First-principles data

crystal & system & functional & remark & result \\
\hline
clean Ru(0001) surface & reaction CCTBA → Co2(CO)6* + C6H10* (CCTBA = dicobalt hexacarbonyl tert-butylacetylene), simulation cell cross-section 1.01 nm² & r2SCAN+rVV10 & not checked against measurements; other bonds change too & reaction energy (from the separated reactants to the adsorbed products, with the surface annealed) -7.45 eV \\
reaction Ni(C2H5)Cl* + H* → NiCl* + C2H6* on the Al/Ni-terminated NiAl(110) surface & - & rev-vdW-DF2 & this method puts whole depositions too far uphill & reaction energy (each species adsorbed separately) -0.19 eV \\
bare Co(0001) & reaction MoCl5 → MoCl4* + Cl* at a full inhibitor layer of 3-hexyne (bound by hexyne → C6H9* + ½ H2; 3.4 per nm²), 1.47 nm² cell & r2SCAN+rVV10 & not checked against measurements; a product has no bond to the surface, and might desorb & reaction energy (from the separated reactants to the adsorbed products) -1.97 eV \\
TiN(111), with a full layer of O in the places of the next N, and H on one O in three & reaction O-H* + MoF6 → O-MoF5* + HF, 0.93 nm² cell & rev-vdW-DF2//r2SCAN+rVV10 & not checked against measurements & reaction energy (from the separated reactants to the adsorbed products) -0.74 eV; reaction energy (from the separated reactants to the separated products) -0.74 eV; desorption energy of the gaseous product 0.00 eV \\
CHOH(ads) → COH(ads) + H(ads) on the Mo(321) surface & - & rev-vdW-DF2 & not checked against measurements & reaction energy (each species adsorbed separately) -0.74 eV \\
reaction C2H4* → 2 CH2* on Si/Ti-terminated C54-TiSi2(131) (axes a < b < c) & - & r2SCAN+rVV10//rev-vdW-DF2 & not checked against measurements & reaction energy (each species adsorbed separately) -0.32 eV \\
CH3C(O)NCH(ads) → CH3C(O)NC(ads) + H(ads) on the Rh(111) surface & - & r2SCAN+rVV10//rev-vdW-DF2 & not checked against measurements; the slab's lower magnetic state isn't used & reaction energy (each species adsorbed separately) -0.38 eV \\
otherwise hydrogen-covered silicon (110) surface & reaction SnCl4(g) → SnCl3* + Cl* (dissociative adsorption) at two bonded surface atoms (bare Si and bare Si), periodic surface cell, 1.25 nm² & r2SCAN+rVV10 & not checked against measurements & reaction energy (from the separated reactants to the product) -3.17 eV \\